compound & space group & case & method & remark & result \\
\hline
α-Ga2O3 & R-3c & - & DFT-PBEsol & - & hole mass (harmonic mean over directions) 1.378 m_e \\
Pt4S2Se3Te3 & P3m1 & - & vdW-DF-cx & - & formation energy -0.34 eV per atom \\
WTaSi2 & P-6m2 & - & DFT-PBE & - & formation energy -0.17 eV per atom \\
H4MgZnO4 & C2/m & uniaxially strained by +1.5% along [010], zero transverse strain & PET-OMat-S+D3(BJ) (machine-learned potential) & without LO-TO splitting & highest zone-center phonon frequency 3742 cm⁻¹ \\
Fe3TlSe3 & P63/m & spins alternating (0001) planes & optB86b-vdW & doubtful: it includes the strain energy of another functional's geometry & energy relative to the ferromagnetic start 128.8 meV per Fe atom \\
zirconium titanium vanadium nitride ZrTiVN3 & P-3m1 & ordered P-3m1 structure with 0% unlike-atom pairs & DFT-PBE & - & density 6.333 g/cm³; mean distance to the nearest neighbour 2.150 Å; lattice constant a 3.071 Å; lattice constant c 14.90 Å \\
BaSiN2 & P-6m2 & on the lattice of PbSiN2 & rev-vdW-DF2 & - & density of states within about 0.2 eV of the Fermi level 0.618 states/eV per atom; mean Fermi velocity 4.256 10⁵ m/s \\
yttrium gallium nitride YGaN2 & Pmc21 & - & DFT (LDA) & doubtful: it includes the strain energy of another functional's geometry & formation energy -1.40 eV per atom \\
1T-PtS2 & P-3m1 & using the PtSe2 cell parameters & DFT-PBEsol & - & calculated smallest direct gap 0.517 eV \\
TiGeS2Se2 & - & two-dimensional crystal, using the SnGeS2Se2 cell parameters & DFT-PBEsol & doubtful & density of states within about 0.2 eV of the Fermi level 0.318 states/eV per atom \\
sodium lanthanum hafnium oxide NaLaHf2O6 & P4/mmm & - & LAK & doubtful & mean electron effective mass 1.31 electron masses \\
ZrTiGeSi3 & C2 & -3% (001) biaxial strain & PW91 & - & density of states within about 0.2 eV of the Fermi level 0.365 states/eV per atom \\
In3GaTe2S2 & P3m1 & +0.75% biaxial strain in the (0001) plane & PBE0@PBE & - & calculated band gap 1.48 eV \\
TlGaPAs & P3m1 & +2% uniaxial strain along [0001] & DFT (r2SCAN) & doubtful & density of states within about 0.2 eV of the Fermi level 0.020 states/eV per atom \\
cadmium tin telluride CdSnTe2 & P4mm & - & SCAN & - & density of states within about 0.2 eV of the Fermi level 0.371 states/eV per atom \\
CuAu-I ordered InGaAs2 & P-4m2 & - & DFT (LDA) & - & lowest optical phonon at the zone centre (negative if imaginary) 56.09 cm⁻¹ \\